Simulation summary

B1 rubidium chloride(001) slab, d_slab = 13.1 Å | LDA (remark: doubtful: it includes the strain energy of another functional's geometry) | surface energy per unit area 0.17 J m⁻²